We ran r2SCAN on LiGdAg15Al7B8O32 in P1, no. 1 and found that its volume is 11 Å^3/atom.
When KBaVO<sub>3</sub>(SeO<sub>3</sub>) in Pbcm is calculated with r2SCAN, the volume is 17 Å^3/atom.